Calculated properties

PBE+D3(BJ) gives Ta2Hf3S2Se8 (space group Cm) a shortest Hf nearest-neighbour distance of 2.501 angstrom and a longest center-to-vertex distance in the Hf coordination polyhedron of 2.715 angstrom.
BLYP predicts that NaAs (space group F-43m) has a volume per atom of 37.0 A^3/atom.
LDA predicts that InBN2 (space group P3m1) has an electron effective mass of 0.19 m_e.
Measurements on SrHfO3 (Pm-3m) find a band gap of 6.1 eV (cubic perovskite). GW (G0W0 from LDA) predicts that cubic strontium hafnate (space group Pm-3m) has a computed band-gap energy of 5.81 eV.
GGA-PBEsol predicts that SnGe2SiO8 (space group Pmmm) (remark: doubtful: it includes the strain energy of another functional's geometry) has an E_f of -1.91 eV/atom.
PBE+D3(BJ) gives Ga4TeSe2S (space group P3m1) (-1.2% (0001) biaxial strain) a relative change in the (0001) interplanar spacing of 0.751 %.
GGA-PBEsol predicts that RhNiAl2 (space group C2/m) has a lowest zone-center optical phonon frequency (negative if imaginary) of 149.8 cm-1.
GGA-PBEsol predicts that titanium niobium aluminum carbide (TiNbAlC) (space group P-6m2) (+0.5% (0001) biaxial strain) has a relative change in the (0001) interplanar spacing of -0.337 %.
MACE-MPA-0 (machine-learned potential) gives lead strontium zirconium oxide (PbSrZr2O6) (space group Amm2) an E_f of -2.97 eV/atom.
LDA predicts that Ni2GeSi (space group Pmc21) (+1.5% biaxial strain in the (001) plane) has a longest center-to-vertex distance in the Ni coordination polyhedron of 2.767 angstrom and a relative change in the (001) interplanar spacing of -1.285 %.
GGA-PBE gives Y3GaN4 (space group P3m1) (at 4 GPa) a length of lattice vector a of 3.782 angstrom, a lattice constant c of 10.30 angstrom, a mass density of 5.108 g/cm3, a mean distance to the closest neighbouring atom of 2.153 angstrom, a shortest Ga nearest-neighbour distance of 1.951 angstrom and a longest center-to-vertex distance in the Ga coordination polyhedron of 1.951 angstrom.
GGA-PBEsol predicts that BST50 (space group Amm2) has a volume per atom of 12.3 A^3/atom.
Experimentally, SiC (P63mc) has a formation enthalpy of -65.2 kJ/mol (6H, 298 K). LDA gives moissanite-6H (silicon carbide) (initial symmetry P63mc) an E_f of -0.27 eV/atom.
optB86b-vdW predicts that Ta2Nb3N5 (space group C2/m) has a density of states within about 0.2 eV of the Fermi energy of 0.364 states/eV per atom.
PET-OMat-S (machine-learned potential) predicts that cobalt nickel silicide (Co3NiSi4) (space group R3) (+1.5% (0001) biaxial strain) has a strain energy of 5.632 meV/atom and an average in-plane stress (tensile positive) of 5.508 GPa.
GGA-PBEsol gives HfZrCN (space group P2/m) (P2/m order with 25% unlike pairs) a density of states within about 0.4 eV of the Fermi energy of 0.240 states/eV per atom.
GGA-PBEsol gives platinum palladium silicide (Pt3PdSi4) (space group Pm) (+2% (010) biaxial strain) a length of lattice vector a of 5.686 angstrom, a unit-cell edge length b of 3.482 angstrom, a lattice constant c of 6.077 angstrom, a mass density of 11.10 g/cm3, a mean distance to the closest neighbouring atom of 2.439 angstrom and a shortest Pd nearest-neighbour distance of 2.445 angstrom.
rVV10 gives WMo3Te8 (space group P-6m2) (remark: doubtful) a hole conductivity effective mass (directional harmonic mean) of 1.610 m_e.
LDA predicts that magnesium lanthanum oxide (MgLa2O4) (space group I4/mmm) (+1.6% strain applied along the [110] axis) (remark: doubtful) has a hole conductivity effective mass (directional harmonic mean) of 1.816 m_e.
PBE+D3 gives Zn3CdS2Te2 (space group Cmm2) (-2% (010) biaxial strain) a volume per atom of 25.2 A^3/atom.
GGA-PBE gives SnMg4SiO8 (space group F-43m) (-1.5% (001) biaxial strain) an electron effective mass of 0.33 m_e.
GGA-PBEsol gives Pb2Cs2Cl3IBr2 (space group Pmm2) (-1% (001) biaxial strain) a length of lattice vector a of 5.521 angstrom, a unit-cell edge length b of 6.023 angstrom, a lattice constant c of 11.64 angstrom, a mass density of 4.604 g/cm3, a mean distance to the closest neighbouring atom of 3.042 angstrom and a shortest Pb nearest-neighbour distance of 2.772 angstrom.
rigid-ion Morse (force field) predicts that magnesium zinc oxide (MgZnO2) (space group P3m1) (+3% shear deformation between [1-100] and [11-20]) has a strain energy of 1.071 meV/atom and a τ_shear of 0.969 GPa.
GGA-PBEsol gives a 2D sheet of yttrium vanadium sulfide (YVS6) (both in-plane lattice constants changed by +4.8%) a net magnetic moment μ of 0.07 μ_B/atom.